Calculated properties

Q: What does HSE06+D3 give for a two-dimensional crystal of monoclinic ordered GaSe0.5S0.5 in Cm (2-layer-thick film)?
A: The computed smallest direct gap is 2.761 eV.

Task: estimate the r²SCAN result for Ga5AsNSb3 in Cm.
Answer: mean distance from As to its 4 nearest neighbours 2.501 Å and mean distance from N to its 4 nearest neighbours 2.111 Å

Task: estimate the r²SCAN result for hexagonal Ta3NbCr3 in P-6m2.
Answer: density of states within about 0.4 eV of the Fermi level 0.782 states/eV per atom and energy of mixing from Ta4Cr3 and Nb4Cr3 in the P6/mmm structure 0.277 meV/atom

Q: What does evGW0@r2SCAN give for tetragonal Ga2S2Te in I41md?
A: The computed band gap is 3.76 eV.

Task: estimate the rev-vdW-DF2 result for In-site Cd (Cd_In) in tetragonal Mg2NbIn in P4/mmm (on 1 of 8 sublattice sites) (remark: doubtful: it includes the strain energy of another functional's geometry).
Answer: substitution energy 0.34 eV

Q: What does WC give for Pb substituting for Si (4-fold site) in La2Au4GaSi3 in P-4m2 (1 in 12)?
A: The density of states within about 0.4 eV of the Fermi level is 0.369 states/eV per atom.

Task: estimate the DFT-LDA result for a neutral Cu vacancy (V_Cu) (site 1 of 5) in tetragonal Ti6Cu5Al in P4mm (48-atom host supercell).
Answer: density of states within about 0.4 eV of the Fermi level 0.621 states/eV per atom

Task: estimate the r2SCAN+D3(BJ)-ATM result for a neutral Si vacancy (V_Si) in rhombohedral calcium silicofluoride in R-3 (32-atom host supercell).
Answer: computed widest gap near the Fermi level 6.649 eV and computed gap between filled and empty levels 1.538 eV